{"compound": "Sc₅Sb₄Se", "space_group": "Immm, no. 71", "method": "r2SCAN meta-GGA", "ω_p [eV]": 3.00, "√⟨v_F²⟩ [×10⁵ m/s]": 5.55, "bulk resistivity × electron mean free path [×10⁻¹⁶ Ω m²]": 31.7, "minimum plasma frequency [eV]": 2.69, "ω_p,max [eV]": 3.17, "resistivity × MFP along the best axis [×10⁻¹⁶ Ω m²]": 29.3}
{"compound": "Ti₂Co₇", "space_group": "Fmmm, no. 69", "method": "r2SCAN meta-GGA", "ω_p [eV]": 3.35, "√⟨v_F²⟩ [×10⁵ m/s]": 2.48, "bulk resistivity × electron mean free path [×10⁻¹⁶ Ω m²]": 13.3, "minimum plasma frequency [eV]": 2.39, "ω_p,max [eV]": 3.80, "resistivity × MFP along the best axis [×10⁻¹⁶ Ω m²]": 10.4}
{"compound": "BaIrAgGa₂", "space_group": "P4/mmm, no. 123", "method": "r2SCAN meta-GGA", "ω_p [eV]": 2.73, "√⟨v_F²⟩ [×10⁵ m/s]": 4.88, "bulk resistivity × electron mean free path [×10⁻¹⁶ Ω m²]": 39.5, "minimum plasma frequency [eV]": 2.20, "ω_p,max [eV]": 2.96, "resistivity × MFP along the best axis [×10⁻¹⁶ Ω m²]": 35.3}
{"compound": "FeCo₂AuN", "space_group": "P4/mmm, no. 123", "method": "r2SCAN meta-GGA", "ω_p [eV]": 3.65, "√⟨v_F²⟩ [×10⁵ m/s]": 3.23, "bulk resistivity × electron mean free path [×10⁻¹⁶ Ω m²]": 14.0, "minimum plasma frequency [eV]": 3.47, "ω_p,max [eV]": 3.99, "resistivity × MFP along the best axis [×10⁻¹⁶ Ω m²]": 10.5}
{"compound": "Sr₈Ga₃N₈", "space_group": "C2/m, no. 12", "method": "r2SCAN meta-GGA", "ω_p [eV]": 1.05, "√⟨v_F²⟩ [×10⁵ m/s]": 3.14, "bulk resistivity × electron mean free path [×10⁻¹⁶ Ω m²]": 162, "minimum plasma frequency [eV]": 0.83, "ω_p,max [eV]": 1.34, "resistivity × MFP along the best axis [×10⁻¹⁶ Ω m²]": 95.3}
{"compound": "Y₂ScGaN", "space_group": "P4/mmm, no. 123", "method": "r2SCAN meta-GGA", "ω_p [eV]": 3.12, "√⟨v_F²⟩ [×10⁵ m/s]": 4.10, "bulk resistivity × electron mean free path [×10⁻¹⁶ Ω m²]": 20.9, "minimum plasma frequency [eV]": 3.07, "ω_p,max [eV]": 3.14, "resistivity × MFP along the best axis [×10⁻¹⁶ Ω m²]": 20.8}
{"compound": "Sr2Pt4AuGe3", "space_group": "P-4m2", "method": "r2SCAN meta-GGA", "ω_p [eV]": 4.42, "√⟨v_F²⟩ [×10⁵ m/s]": 5.81, "bulk resistivity × electron mean free path [×10⁻¹⁶ Ω m²]": 15.2, "minimum plasma frequency [eV]": 3.04, "ω_p,max [eV]": 4.97, "resistivity × MFP along the best axis [×10⁻¹⁶ Ω m²]": 12.1}
{"compound": "Ca₂Pd₃CuSn₄", "space_group": "P4̄m2, no. 115", "method": "r2SCAN meta-GGA", "ω_p [eV]": 5.15, "√⟨v_F²⟩ [×10⁵ m/s]": 7.17, "bulk resistivity × electron mean free path [×10⁻¹⁶ Ω m²]": 13.7, "minimum plasma frequency [eV]": 3.70, "ω_p,max [eV]": 5.74, "resistivity × MFP along the best axis [×10⁻¹⁶ Ω m²]": 10.9}
{"compound": "ScZr₂Sb", "space_group": "Cmcm, no. 63", "method": "r2SCAN meta-GGA", "ω_p [eV]": 2.62, "√⟨v_F²⟩ [×10⁵ m/s]": 2.61, "bulk resistivity × electron mean free path [×10⁻¹⁶ Ω m²]": 20.5, "minimum plasma frequency [eV]": 2.21, "ω_p,max [eV]": 2.91, "resistivity × MFP along the best axis [×10⁻¹⁶ Ω m²]": 16.7}
{"compound": "YbCr2Si2", "space_group": "I4/mmm", "method": "r2SCAN meta-GGA", "ω_p [eV]": 3.07, "√⟨v_F²⟩ [×10⁵ m/s]": 2.36, "bulk resistivity × electron mean free path [×10⁻¹⁶ Ω m²]": 17.4, "minimum plasma frequency [eV]": 2.40, "ω_p,max [eV]": 3.36, "resistivity × MFP along the best axis [×10⁻¹⁶ Ω m²]": 14.6}
{"compound": "La3Pd2Zn9", "space_group": "Immm", "method": "r2SCAN meta-GGA", "ω_p [eV]": 3.45, "√⟨v_F²⟩ [×10⁵ m/s]": 4.46, "bulk resistivity × electron mean free path [×10⁻¹⁶ Ω m²]": 20.0, "minimum plasma frequency [eV]": 2.69, "ω_p,max [eV]": 4.18, "resistivity × MFP along the best axis [×10⁻¹⁶ Ω m²]": 14.3}
{"compound": "Ce4GePo3", "space_group": "I4/mmm", "method": "r²SCAN+rVV10", "ω_p [eV]": 2.88, "√⟨v_F²⟩ [×10⁵ m/s]": 3.98, "bulk resistivity × electron mean free path [×10⁻¹⁶ Ω m²]": 25.4, "minimum plasma frequency [eV]": 2.59, "ω_p,max [eV]": 3.01, "resistivity × MFP along the best axis [×10⁻¹⁶ Ω m²]": 23.0}